crystal  system  theory  remark  mean energy of the second-lowest minority-spin Nb d level in the conduction band (above the valence band edge) [eV]  bottom of the second-lowest minority-spin Nb d level in the conduction band (above the valence band edge) [eV]  top of the second-lowest minority-spin Nb d level in the conduction band (above the valence band edge) [eV]  filling of the second-lowest minority-spin Nb d level in the conduction band [%]  share on Nb of the second-lowest minority-spin Nb d level in the conduction band [%]
InGaZnO4 (R3m) with Nb on 6.25% of the In sites (7.7×10²⁰ cm⁻³)  crystal with Ga and Zn in separate layers, periodic array of neutral dopants, at the undoped r2SCAN lattice, site symmetry 3m, no spin-orbit coupling  LAK on r²SCAN geometries  not checked against measurements; another form is close in energy, and other methods may prefer it  4.66  4.49  4.91  0.0  55
α-Ga2O3 in space group R-3c with Nb on 1.56% of its Ga sites, N(Nb) = 6.5×10²⁰ cm⁻³  neutral dopants in a periodic supercell, undoped r2SCAN lattice parameters, without SOC  r2SCAN meta-GGA  not checked against measurements; dopant states pin the Fermi level, so the carrier count is an estimate  6.18  6.10  6.28  0.0  54